Computed values

Q: What does PBE give for a (111) thin film of MnPt3 (thickness ≈ 9 Å)?
A: The density of states within about 0.2 eV of the Fermi level is 0.961 states/eV per atom, the spin polarisation near the Fermi level is 1.44 % and the largest spin moment on one atom is 3.912 μB.